{"compound": "Mg-doped Σ3 (112)[11̄0] symmetric tilt grain boundary of fcc Al", "system": "solute at its minimum-energy site, area per solute 0.78 nm²", "method": "DFT (r2SCAN)", "shortest Mg-Al distance from the solute [Å]": 2.84, "Bader charge of the Mg solute [e]": 1.53, "Voronoi volume of the Mg solute [Å³]": 19.0}
{"compound": "Σ5 (310)[001] symmetric tilt coincidence-site-lattice boundary in CsCl-type RuAl with Mg occupying the Ru site", "system": "solute at its minimum-energy site, area per solute 0.84 nm²", "method": "DFT (r2SCAN)", "shortest Mg-Al distance from the solute [Å]": 2.51, "shortest Mg-Ru distance from the solute [Å]": 2.56, "Bader charge of the Mg solute [e]": 1.58, "Voronoi volume of the Mg solute [Å³]": 16.7}